Simulation summary

At the B2GP-PLYP-D3(BJ)//ωB97X-D3(BJ) level, the gas-phase dissociation SnCl3(O2CH) → SnCl3 + O2CH (remark: not checked against measurements) shows a bond dissociation energy at 0 K of 3.73 eV. According to PBEsol on HSE06 geometries, Cr on the Si site (Cr_Si) in beta-silicon nitride (P6₃/m, no. 176) (charge +1, spin 1/2, about Cs symmetry, nucleus: Si with 4 N at 1.72 to 1.76 Å, 3.04 Å from the atom with the most spin, mean of 3 alike) has a net spin on the atom (in its Voronoi cell) of 0.008 electrons. At the harmonic transition-state theory on r2SCAN+rVV10//rev-vdW-DF2 level, the surface reaction SiCH₃* + H* → CH₄* + Si* on the Ni(111) surface (remark: the same calculation in rev-vdW-DF2 missed its lab check on barriers) shows a log10 of the forward rate constant in s⁻¹ (200 °C, per site at unit coverages) of -11.4, a log10 of the forward rate constant in s⁻¹ (300 °C, per site at unit coverages) of -7.1, a log10 of the forward rate constant in s⁻¹ (400 °C, per site at unit coverages) of -4.1 and a log10 of the backward rate constant in s⁻¹ (300 °C, per site at unit coverages) of -1.3. According to optB88-vdW//rev-vdW-DF2, the reaction CH3CH2OH* → CH3CH2O* + H* on Mo(110) precovered with 10.7 F per nm² (1.12 nm² cell) (remark: the same calculation in rev-vdW-DF2 missed its lab check on clean surfaces' barriers; the layer has a lower arrangement that the search missed; the barrier may be too high, as the path starts above the reactants' lowest state; any barrier to entering the layer is left out) has an energy of the transition state relative to the gas-phase reactant of -0.48 eV. At the ωB97M-V/SMD//B3LYP-D4 with 12 explicit outer waters level, the aqueous half-reaction [Cu(SO3)(H2O)3] + e⁻ ⇌ [Cu(SO3)(H2O)2]⁻ + H2O (ligand, in any protonation state: sulfite) (remark: the method's mean absolute error on like measurements is 0.19 V) shows a standard reduction potential vs SHE of 0.16 V. At the LAK on r2SCAN geometries level, an O atom (bonded to 1 Ga and 2 Zn; 3.27 Å from the defect) at interstitial H (charge -1; as H on metal; nearest metals Ga at 1.5 Å, Ga at 2.8 Å, Zn at 3.0 Å, Ga at 3.1 Å and Zn at 3.7 Å) in reduced-density amorphous InGaZnO₄ (ρ = 5.24 g cm⁻³) (remark: such values missed their lab check; a learned potential made the glass; usually not the lowest form at this charge) shows a quadrupole coupling C_Q of ¹⁷O of 4.41 MHz. At the CCSD(T)//ωB97X-D3(BJ) level, the gas-phase dissociative electron attachment e⁻ + AsHMe → AsMe + H⁻ (remark: not checked against measurements) shows a thermochemical threshold energy at 0 K of 2.14 eV. According to r²SCAN, an O atom (bonded to 1 In, 1 Ga and 1 Zn; 2.51 Å from the defect) at interstitial H (charge -1; as a hydroxyl; nearest metals Zn at 2.3 Å, In at 2.6 Å, In at 2.7 Å, In at 3.0 Å and In at 3.0 Å) in amorphous mixed oxide of indium, gallium and zinc in the atomic proportions 2:1:1 (remark: such values missed their lab check; a learned potential made the glass; it may ionize in a larger cell; metals trap two of the electrons, and in HSE06 such forms are almost never as stable as charge +1) has a quadrupole coupling C_Q of ¹⁷O of 4.63 MHz and a field-gradient asymmetry η of 0.21. According to rev-vdW-DF2//r2SCAN+rVV10, bis(cyclopentadienyl)ruthenium adsorbed on a full inhibitor layer of aniline (bound by aniline → C6H6N* + ½ H2; 4.5 per nm²), less one molecule per cell, on bare TiN(100) (1.78 nm² cell) (remark: not checked against measurements) has a molecular adsorption energy (negative if bound) of -1.14 eV. At the GGA-PBEsol level, Br on the N site (Br_N) in wurtzite gallium nitride (charge +2) shows a distance from Br to Ga (the 3 nearest Ga) of 2.40 Å, a stretching force constant between Br and Ga (the 3 nearest Ga) of 5.8 eV/Å², a distance from Br to Ga (the 4th nearest Ga) of 2.45 Å and a stretching force constant between Br and Ga (the 4th nearest Ga) of 4.4 eV/Å². According to ωB97M(2) with measured sublimation enthalpies, the reaction 1/2 [RuCl2(CO)3]2(g) + 1/2 Si2H6(g) → Ru(s) + SiCl2(g) + 3 CO(g) + 3/2 H2(g) (remark: the same calculation in ωB97M-V missed its lab check) has a reaction enthalpy at 298 K of 2.38 eV. At the ωB97X-D3(BJ) level, gaseous GeH3(NCO)⁻ (doublet, anion of: (isocyanato)germane) shows a highest Hirshfeld spin population on one H atom of 0.14 and a Hirshfeld spin population on the isocyanato ligand of 0.20. At the LAK on r2SCAN geometries level, an In atom (bonded to 5 O; to 4 O without the defect; 2.84 Å from the defect) at interstitial H (charge -1; as a hydroxyl; nearest metals Zn at 2.6 Å, In at 2.7 Å, In at 2.7 Å, In at 2.8 Å and Zn at 3.0 Å) in amorphous mixed oxide of indium, gallium and zinc in the atomic proportions 2:1:2 (remark: such values missed their lab check, which had only other elements; a learned potential made the glass; metals trap two of the electrons, and in HSE06 such forms are almost never as stable as charge +1; includes a lasting rearrangement of the glass) shows a quadrupole coupling C_Q of ¹¹⁵In of 130 MHz. According to transition-state theory on r2SCAN+rVV10, one He atom in C₉₆H₅₄ model of a-C:H at 36 at% H (at one cell's bottleneck, centred 1.75 Å from the nearest atom of the undisturbed glass, closest contact He to H 1.84 Å) (remark: not checked against measurements; the glass is a bond-switching model; uncertain by an order of magnitude or more; a real film may be far more permeable) has a log10 of the permeability in mol/(m s Pa) (that cell's, dilute gas, 25 °C) of -17.0, a log10 of the permeability in mol/(m s Pa) (that cell's, dilute gas, 200 °C) of -15.4 and a log10 of the permeability in mol/(m s Pa) (that cell's, dilute gas, 400 °C) of -14.5. At the scalar-relativistic r2SCAN level, a free pair of neutral potassium and chromium atoms (lowest electronic state found, spin-unrestricted) shows an expectation value of S² (0.2 Å apart) of 0.75, an expectation value of S² (0.25 Å apart) of 0.78, an expectation value of S² (0.3 Å apart) of 0.77, an expectation value of S² (0.35 Å apart) of 0.83, an expectation value of S² (0.4 Å apart) of 0.75 and an expectation value of S² (0.45 Å apart) of 0.75. According to ωB97M-V//ωB97X-D3(BJ), the gas-phase dissociative electron attachment e⁻ + BH2(PH3) → BH2⁻ + PH3 (remark: not checked against measurements; a ground state's spin is unsure) has a thermochemical threshold energy at 0 K of 1.22 eV.